Formula  Symmetry  Theory  Result
intermetallic V₂Ni₉Pt  P4/mmm  r²SCAN  imaginary part of the dielectric constant due to interband transitions at 0.5 eV 84; imaginary part of the dielectric constant due to interband transitions at 0.75 eV 105; imaginary part of the dielectric constant due to interband transitions at 1 eV 90; imaginary part of the dielectric constant due to interband transitions at 1.25 eV 58; imaginary part of the dielectric constant due to interband transitions at 1.5 eV 50; imaginary part of the dielectric constant due to interband transitions at 2 eV 41
Mo3Ga8  C2/m  r²SCAN  imaginary part of the dielectric constant due to interband transitions at 3 eV 22; imaginary part of the dielectric constant due to interband transitions at 5 eV 21
intermetallic YRh₂Ga₅  Immm  r²SCAN  imaginary part of the dielectric constant due to interband transitions at 0.5 eV 60; imaginary part of the dielectric constant due to interband transitions at 0.75 eV 37; imaginary part of the dielectric constant due to interband transitions at 1 eV 35; imaginary part of the dielectric constant due to interband transitions at 1.25 eV 28; imaginary part of the dielectric constant due to interband transitions at 1.5 eV 24; imaginary part of the dielectric constant due to interband transitions at 2 eV 18
intermetallic Cu₆AgGa₆  Immm  r²SCAN  imaginary part of the dielectric constant due to interband transitions at 0.5 eV 119; imaginary part of the dielectric constant due to interband transitions at 0.75 eV 92; imaginary part of the dielectric constant due to interband transitions at 1 eV 72; imaginary part of the dielectric constant due to interband transitions at 1.25 eV 61; imaginary part of the dielectric constant due to interband transitions at 1.5 eV 41; imaginary part of the dielectric constant due to interband transitions at 2 eV 27